Task: estimate the rVV10 result for hexagonal BiTeF (space group P63mc).
Answer: hole mass (harmonic mean over directions) 0.411 m_e

Task: estimate the HSEsol result for monoclinic Ga2InAl5Sb2As6 (space group Pm) (uniaxial [010] strain of +2%).
Answer: calculated band gap 1.38 eV

Q: What does DFT (PBE) give for ScAlN2 (space group P4/mmm) (remark: without LO-TO splitting)?
A: The highest zone-center phonon frequency is 616 cm⁻¹.

Task: estimate the GW (G0W0 from PBE) result for Cs2PdC2 (space group P-3m1).
Answer: calculated band gap 2.36 eV